Simulation summary

## amorphous SiO2 with 4.1 OH per nm², band of the Si-O stretch of OH bonded to Si (mixed with the motion of the slab's own bonds; the lower in wavenumber of 2 such; one mode per cell) at the reacting site before the step O-H* + Si(nPr)Cl3 → O-Si(nPr)Cl2* + HCl, 1.5 nm² cell
r²SCAN+rVV10 results
remark: one small patch, and a learned potential made the glass
mean bond distance of the stretching bonds: 1.633 Å
bond-projected interatomic force constant in Cartesian coordinates: 25.9 eV/Å²

## otherwise hydrogen-covered silicon (110) face, band of the Si-H stretch of SiH bonded to Ge and two Si (one mode per cell) at the reacting site after the step Cl* + H* → HCl(g) (at two bonded surface atoms (Ge-Cl and Ge-H)), A_cell = 1.3 nm²
PBEsol results
remark: the product may have lower forms
mean bond distance of the stretching bonds: 1.513 Å